According to r2SCAN+D4, AgAlTeSe (I212121) (remark: doubtful) has a hole mass (harmonic mean over directions) of 0.500 m_e.

At the HSE06 level, CsRbCa2H6 (Fm-3m) shows a hole mass (harmonic mean over directions) of 1.138 m_e, a shear modulus (Hill average) of 20.10 GPa, a Young's modulus (Hill average) of 47.66 GPa, an energy of mixing from RbCaH3 and CsCaH3 in the Pm-3m structure of 0.999 meV/atom, a Poisson's ratio (Hill average) of 0.186 and a longitudinal speed of sound in a polycrystal of 4.436 km/s.

At the PBEsol level, Li₂ZnSiSeSTe₂ (P1) (remark: doubtful) shows a hole mass (harmonic mean over directions) of 0.818 m_e.

At the r2SCAN level, CsRbBr₂F₂ (Cmcm) (remark: doubtful) shows a hole mass (harmonic mean over directions) of 2.554 m_e.

At the r2SCAN+D3(BJ) level, BiS₂ (C2/m) (remark: doubtful) shows a hole mass (harmonic mean over directions) of 0.323 m_e.

According to PBEsol, Sc₂C₃N₆ (R32) has a hole mass (harmonic mean over directions) of 0.873 m_e, a shear modulus (Hill average) of 32.84 GPa, a Young's modulus (Hill average) of 88.39 GPa, an elastic constant C11 of 100.3 GPa, an elastic constant C12 of 56.43 GPa and an elastic constant C13 of 90.86 GPa.

According to r2SCAN, GaAl₃As₂PBi (Cm) has a hole mass (harmonic mean over directions) of 0.193 m_e, a shear modulus (Hill average) of 40.53 GPa, a Young's modulus (Hill average) of 101.4 GPa, an energy of mixing from GaAl3P3Bi and GaAl3As3Bi in the R3m structure of 2.487 meV/atom, a Poisson's ratio (Hill average) of 0.251 and a longitudinal speed of sound in a polycrystal of 5.137 km/s.

At the MGGAC level, Ga₂AlAsTe₂S (Cm) shows a hole mass (harmonic mean over directions) of 0.491 m_e.

According to rVV10, a 2D slab of HfZrS₃Se (C2/m) (3-layer-thick film) has a hole mass (harmonic mean over directions) of 0.236 m_e.

At the r2SCAN level, CsSnSb (P6₃mc) shows a hole mass (harmonic mean over directions) of 0.256 m_e.

At the WC level, BeZnGe₂As₄ (I4̄) shows a hole mass (harmonic mean over directions) of 0.120 m_e.

At the PBEsol level, Ba₂HgO₃ (C2/c) (remark: doubtful) shows a hole mass (harmonic mean over directions) of 2.077 m_e.

According to mTASK, AlGaTe₅ (I4̄) has a hole mass (harmonic mean over directions) of 0.477 m_e.

At the mBEEF level, PdPtSe₂O₆ (P1̄) shows a hole mass (harmonic mean over directions) of 2.502 m_e.

At the LDA level, Cs3GaF6 (R-3) (remark: doubtful) shows a hole mass (harmonic mean over directions) of 6.479 m_e.

At the PBEsol level, Y₂Ag₂ZrTiS₈ (C2/m) (remark: doubtful: the gap is so narrow that the bands may be inverted) shows a hole mass (harmonic mean over directions) of 0.327 m_e.